DFT results

| Formula | Symmetry | System | Theory | Remark | Computed band-gap energy [eV] |
|---|---|---|---|---|---|
| CuPd3Pt2 | P4/mmm, #123 | (110) face, 5.8 Å film | HSEsol | - | 0.00 |
| Cu2NiAsS4 | I-42m | (100) surface, 13.0 Å film | vdW-DF-C09 | - | 0.00 |
| Ag4CuIn | Amm2 | - | r2SCAN | - | 0.00 |
| AlIn2N3 | P-3m1, #164 | (10-10) face, 13.6 Å film | HISS | - | 0.00 |
| AsIn4P3 | P3m1, #156 | (11-20) face, 6.3 Å film | PBEsol+D3(BJ) | - | 1.23 |
| O8SrV3 | C2/m, #12 | (100) face, 12.9 Å film | HSE06 | - | 2.15 |
| MoNbW4 | Cmm2, #35 | (100) face, 9.5 Å film | HISS | - | 0.00 |
| GaMg2Ru | P63/mmc, #194 | - | HSE06 | - | 0.00 |
| AuBaMg | P4/nmm, #129 | (101) face, 11.9 Å film | HSE06 | - | 0.00 |
| CdF4Rb2 | I4/mmm, #139 | (001) face, 13.8 Å film | sX-LDA | - | 6.08 |
| CoNi2W | I4/mmm, #139 | (100) face, 7.0 Å film | HSE03 | - | 0.00 |
| Rh3W2Zn | P4/mmm, #123 | (110) face, 5.9 Å film | HSEsol | - | 0.00 |
| AgPd3 | Pm-3m, #221 | (111) face, 11.3 Å film | HSE06 | - | 0.00 |
| GeO4Si | P-421m, #113 | (001) face, 16.8 Å film | r2SCAN | - | 1.62 |
| Cu8Se | I4/mmm, #139 | - | optPBE-vdW | - | 0.00 |
| Hf3Si | I-4, #82 | (110) face, 7.6 Å film | MS-PBEl | - | 0.00 |
| Pd2SnTi2 | R-3m, #166 | - | PBEsol+DMFT | - | 0.00 |
| CuIrO6Sr2 | I4/m, #87 | - | PBEsol+SOC | not the ground state | 0.00 |
| FeRhAl2 | P4/mmm | (110) surface, 8.2 Å film | PBEsol+DMFT | - | 0.00 |
| AlPdY4Zn2 | - | (10-10)-oriented slab, about 7 Å thick ({211} on the underlying cubic axes) | SG4 | - | 0.00 |
| Cd3S2Se | P63mc, #186 | - | HSE06 | - | 1.79 |
| AlMg2NaS2Se2 | Fmm2, #42 | - | HSE06 | - | 3.86 |
| Ca3PdAl3Ge2 | P-62m | (10-10) surface, 18.0 Å film | HSE06 | - | 0.00 |
| Al3CrGe2La3 | P-62m, #189 | (10-10) face, 12.4 Å film | HSE06 | - | 0.00 |